First-principles data

Crystal  Theory  d_min(Ti-O) to the leaving ligand in the reactant [Å]  Largest Ti-O separation between the centre and the leaving ligand in the reactant [Å]  Σ(Wiberg-Mayer bond orders) to the leaving ligand  net charge on the dissociating ligand in the undissociated reactant from Bader analysis [e]  Electronic dissociation energy to unrelaxed fragments [kJ/mol]
gas-phase reaction Ti(NMe2)3(OAc) → Ti(NMe2)3 + OAc  PBE0-D3(BJ)  2.117  2.198  0.64  -0.76  527